Computed values

| crystal | symmetry | case | functional | result |
|---|---|---|---|---|
| LiBeP | P4/nmm | temperature: 600, doping: 20 | r²SCAN | conductivity mass with 10²⁰ electrons per cm³ at 600 K 0.38 mₑ; complexity factor with 10²⁰ electrons per cm³ at 600 K 1.6; peak power factor with electrons at 600 K for 10 fs along the best axis 69.3 μW/(cm K²); conductivity mass with 10²⁰ holes per cm³ at 600 K 0.44 mₑ; complexity factor with 10²⁰ holes per cm³ at 600 K 7.2; peak power factor with holes at 600 K for 10 fs along the best axis 71.2 μW/(cm K²) |
| rhombohedral arsenic telluride | - | temperature: 600, doping: 20 | r²SCAN | conductivity mass with 10²⁰ electrons per cm³ at 600 K 0.18 mₑ; complexity factor with 10²⁰ electrons per cm³ at 600 K 11.0; conductivity mass with 10²⁰ holes per cm³ at 600 K 0.19 mₑ; complexity factor with 10²⁰ holes per cm³ at 600 K 10.3; peak power factor with holes at 600 K for 10 fs along the best axis 68.5 μW/(cm K²) |
| Sr2CaMgSn2 | P-4m2, no. 115 | temperature: 600, doping: 20 | r2SCAN with spin-orbit coupling | conductivity mass with 10²⁰ electrons per cm³ at 600 K 0.70 mₑ; peak power factor with electrons at 600 K for 10 fs 32.7 μW/(cm K²); peak power factor with electrons at 600 K for 10 fs along the best axis 34.5 μW/(cm K²); conductivity mass with 10²⁰ holes per cm³ at 600 K 0.74 mₑ; peak power factor with holes at 600 K for 10 fs 14.7 μW/(cm K²); peak power factor with holes at 600 K for 10 fs along the best axis 21.8 μW/(cm K²) |
| SrAlSiH | P3m1, no. 156 | temperature: 600, doping: 20 | r²SCAN | conductivity mass with 10²⁰ electrons per cm³ at 600 K 0.36 mₑ; complexity factor with 10²⁰ electrons per cm³ at 600 K 6.7; peak power factor with electrons at 600 K for 10 fs along the best axis 58.9 μW/(cm K²); conductivity mass with 10²⁰ holes per cm³ at 600 K 0.71 mₑ; complexity factor with 10²⁰ holes per cm³ at 600 K 1.4; peak power factor with holes at 600 K for 10 fs along the best axis 31.6 μW/(cm K²) |
| NdCuOTe | P4/nmm, no. 129 | temperature: 600, doping: 20 | r²SCAN | conductivity mass with 10²⁰ electrons per cm³ at 600 K 1.02 mₑ; complexity factor with 10²⁰ electrons per cm³ at 600 K 4.1; peak power factor with electrons at 600 K for 10 fs along the best axis 69.4 μW/(cm K²); conductivity mass with 10²⁰ holes per cm³ at 600 K 0.81 mₑ; complexity factor with 10²⁰ holes per cm³ at 600 K 1.4; peak power factor with holes at 600 K for 10 fs along the best axis 25.5 μW/(cm K²) |